compound; symmetry; theory; mean electron effective mass [m_e]
strontium gallium nitride SrGa2N2; R-3m; r2SCAN; 0.18
rubidium rhodium indium hydride Rb2RhInH6; Fm-3m; r2SCAN; 0.35